Simulation summary

[LAK on r2SCAN geometries] amorphous InGaZnO4 (cooled at 3 K/ps), O atom (bonded to 1 Ga and 2 Zn; 2.75 Å from the defect) at interstitial H (charge -1; as a hydroxyl; nearest metals Ga at 2.4 Å, In at 2.4 Å, Zn at 2.4 Å, In at 2.7 Å and Ga at 3.4 Å) (remark: such values missed their lab check; a learned potential made the glass; metals trap two of the electrons, and in HSE06 such forms are almost never as stable as charge +1; includes a lasting rearrangement of the glass): ¹⁷O quadrupolar coupling constant C_Q = 4.38 MHz